Q: What does r2SCAN+D3(BJ)+SOC give for the Mg<sub>2</sub>YAs<sub>2</sub> (10-11) surface (P-3m1) (13.1 Å film) (remark: doubtful: it includes the strain energy of another functional's geometry)?
A: The surface formation energy is 0.86 J m⁻².

Task: estimate the r²SCAN result for the (001) surface of Pd6Au5Ag (P2/m) (13.7 Å film).
Answer: surface formation energy 1.20 J m⁻²

Task: estimate the PET-OMat-S (machine-learned potential) result for the CaPtP (110) surface (Pmc2<sub>1</sub>) (3.8 Å film).
Answer: surface formation energy 0.87 J m⁻²

Q: What does HSE06 give for the (10-10) surface of Li3LaAs2 (P-3m1) (18.7 Å film)?
A: The surface formation energy is 1.14 J m⁻².